Within HSE, a (100) film of Cr4Ru (about 10 Å thick ({210} on the underlying cubic axes), with W for the outermost Cr) is found to have a calculated band gap of 0.0 eV.